Calculated properties

At the BEEF-vdW level, Cs3Rb2AuBiSb (R3m) shows a formation energy referenced to the R-3m phases of Cs3Rb2AuBi2 and Cs3Rb2AuSb2 of 0.703 meV per atom.